Task: estimate the r2SCAN meta-GGA result for t-HfO2 (space group P42/nmc) with 6.25% Al on cation sites, 1.56% compensating V_O and 1.56% uncompensated V_O, each per O site (zero stress, one Hf30Al2O62 special quasirandom structure (SQS)) (remark: not checked against measurements; the tetragonal cell is distorted, and is tetragonal only on average).
Answer: short lattice constant of the pseudocubic cell 5.054 Å, second-longest pseudocubic lattice parameter 5.055 Å and length of the longest pseudocubic cell edge 5.174 Å

Task: estimate the r2SCAN+rVV10 result for the reaction Hf(NMe2)4 → C8H23HfN4* + H* (by C-H scission; Hf(NMe2)4 = tetrakis(dimethylamido)hafnium) at a full inhibitor layer of pyridine (bound by pyridine → C5H4N* + ½ H2; 4.7 per nm²) on bare W(110) (1.48 nm² cell) (remark: the inhibitors move aside, over an unknown barrier).
Answer: atoms-in-molecules (AIM) charge of the reacting C atom at the transition state 0.32 e and atoms-in-molecules (AIM) charge of the reacting H atom at the transition state -0.26 e